Calculated properties

TiNb in Cmmm, No. 65 / HSE06 (remark: doubtful: it includes the strain energy of another functional's geometry) / heat of formation 0.18 eV atom⁻¹
Li2CdSnTe4 in I-4, No. 82 / rVV10 / heat of formation -0.54 eV atom⁻¹
MgCdSeS in P1 / rMS-RPBEl / heat of formation -0.90 eV atom⁻¹
Ti2Ru3Sn in P-3m1, No. 164 / PBEsol / heat of formation -0.65 eV atom⁻¹